DFT results

| formula | system | functional | remark | transition level above valence band of 4H-SiC (-1/-2) [eV] | transition level above valence band of 4H-SiC (-2/-3) [eV] | transition level above valence band of 4H-SiC (-3/-4) [eV] |
|---|---|---|---|---|---|---|
| V_Si near SiO2/4H-SiC on the polar (0001) and (000-1) faces | 3.2 Å into 4H-SiC from interface 1 (Si face, (0001), 4H-SiC/SiO2), site bonded to 4 C | TASK | one site in one model; the same calculation in HSE06 missed its lab check | 1.68 | 2.40 | 2.94 |